DFT results

PBE+U gives Ca₂CoSn₂O₇ [P4̄2₁m, tetragonal] a V/N of 16.3 Å³ per atom.